Computed values

| compound | space group | functional | remark | heat of formation [eV per atom] |
|---|---|---|---|---|
| InBiGaAlSb4 | Ama2 | DFT-PBEsol | - | 0.1 |
| YFe10Ge2 | Immm | DFT-PBE | - | -0.2 |
| SnSi2C3 | P3m1 | DFT-PBE | - | 0.2 |
| Pd6GeSi2 | P-62m | DFT-r2SCAN | doubtful: it includes the strain energy of another functional's geometry | -0.6 |
| Sc5Cr2In4 | Pbam | DFT-PBE | - | -0.2 |
| YScAlN3 | P3m1 | SevenNet-0+D3(BJ) (machine-learned potential) | - | -1.7 |
| SnWTe8 | P422 | DFT-r2SCAN | doubtful: it includes the strain energy of another functional's geometry | 0.1 |
| Sn2Te3S | Cm | LAK | doubtful: it includes the strain energy of another functional's geometry | -0.1 |
| MgZn4Se3Te2 | R3m | PBE+D4 | doubtful: it includes the strain energy of another functional's geometry | -0.7 |
| Mg5S4Se | R3m | PET-OMAD-S (machine-learned potential) | - | -1.4 |
| BaSnHf2O6 | Pmm2 | revPBE | doubtful: it includes the strain energy of another functional's geometry | -2.7 |
| SnMoS3Se | P3m1 | PBE+D3(BJ) | - | -0.5 |
| Zr3Si5C8 | P-4 | DFT (LDA) | - | 0.0 |
| ZrTa2C3 | P-3m1 | DFT-PBE | - | -0.8 |
| Re3SnS4Se4 | Pmm2 | r2SCAN+rVV10 | doubtful: it includes the strain energy of another functional's geometry | -0.3 |
| In4AlBN6 | P3m1 | PET-OMat-S (machine-learned potential) | - | -0.1 |